{"formula": "Al2NiPt", "sg": "Pmn21, no. 31", "case": "(100) in-plane biaxial strain of +0.5%", "xc": "MACE-MPA-0 (machine-learned potential)", "energy relative to the unstrained cell [meV/atom]": 0.326, "mean in-plane stress, positive in tension [GPa]": 0.730}
{"formula": "ordered MnSe0.5Te0.5", "sg": "P2/m, no. 10", "case": "[001] axis strained uniaxially by +1.5%", "xc": "PET-OMat-S (machine-learned potential)", "energy relative to the unstrained cell [meV/atom]": 1.154, "uniaxial stress, positive in tension [GPa]": 1.063}